* gaseous InMe3(OH2): PBE0-D3(BJ) r_min(In–C), centre to ligand 2.164 Å, longest In-C bond length, centre to ligand 2.176 Å, r(In-O) between the central atom and the ligand 2.491 Å, central In atomic charge from intrinsic atomic orbitals 0.97 e, Bader charge of the central In atom 1.29 e
* gaseous InMe2(CF3): PBE0-D3(BJ) r_min(In–C), centre to ligand 2.145 Å, longest In-C bond length, centre to ligand 2.245 Å, central In atomic charge from intrinsic atomic orbitals 0.96 e, Bader charge of the central In atom 1.27 e